| crystal | symmetry | case | functional | remark | energy of cleavage [J/m^2] |
|---|---|---|---|---|---|
| HfZrSe₄ | C2/m, no. 12 | 2D slab, 2 layers | PET-MAD-S 1.6+D3(BJ) (machine-learned potential) | - | 0.34 |
| HfNI | R-3m | sheet, 2 layers | PBE+D3(BJ) | - | 0.37 |
| MoReS4 | Cm | sheet, 1 layer | PBE+D3(BJ) | - | 0.58 |
| SnGe3I8 | R-3m | sheet, 3 layers | rVV10 | - | 0.28 |
| NiSb₂Te₄ | R-3m, no. 166 | 2D slab, 1 layer | vdW-DF-C09 | - | 0.56 |
| monoclinic InSe | - | 2D slab, 3 layers | PET-MAD-S 1.6+D3(BJ) (machine-learned potential) | - | 0.44 |
| GaS | R-3m, no. 166 | 2D slab, 1 layer | rVV10 | - | 0.31 |
| epsilon-GaTe | P-6m2 | sheet, 1 layer | r2SCAN+D3(BJ) | - | 0.25 |
| GeBi₂Te₄ | R-3m, no. 166 | 2D slab, 1 layer | vdW-DF-C09 | - | 0.44 |
| WMoS₄ | Pmmn, no. 59 | 2D slab, 2 layers | DFT (LDA) | - | 0.29 |
| B₄N₃P | R-3m, no. 166 | 2D slab, 5 layers | r2SCAN+D3(BJ) | - | 0.32 |
| Ge₂SSe | Pmc2₁, no. 26 | 2D slab, 3 layers | DFT (r2SCAN) | doubtful: it includes the strain energy of another functional's geometry | 0.24 |
| ScSbSe₂Te | R3m, no. 160 | 2D slab, 3 layers | PBE+D3(BJ) | - | 0.59 |
| BiSbSeTe₂ | P2/m, no. 10 | 2D slab, 2 layers | r2SCAN+D3(BJ) | doubtful: the k-mesh, or the interpolation on it, may be too coarse | 0.29 |
| Sn₄TeS₃Se₄ | P3m1, no. 156 | 2D slab, 1 layer | revPBE+D3(BJ) | - | 0.57 |
| InGaSSe | R3m, no. 160 | 2D slab, 1 layer | PBE+D3(BJ) | - | 0.31 |
| Sb2SeTe2 | R3m | sheet, 3 layers | PBE+D3(BJ) | - | 0.52 |
| ZrSn₃S₈ | P2/m, no. 10 | 2D slab, 2 layers | MACE-MPA-0+D3(BJ) (machine-learned potential) | - | 0.38 |
| TiZrNTe₂ | R3m, no. 160 | 2D slab, 3 layers | PBE+D3(BJ) | - | 0.60 |
| 4H-SnS₂ | P6₃mc, no. 186 | 2D slab, 1 layer | PBE+D3 | - | 0.32 |
| InGaSe₂ | R3m, no. 160 | 2D slab, 1 layer | PBE+D3(BJ) | - | 0.30 |
| WMo₃Se₂Te₆ | Pm, no. 6 | 2D slab, 2 layers | PBE+D3(BJ) | - | 0.57 |
| NbMoS2Se2 | Pm | sheet, 1 layer | PBE+D3(BJ) | - | 0.60 |
| 3R-WS₂ | - | 2D slab, 3 layers | PBE+D3(BJ) | - | 0.58 |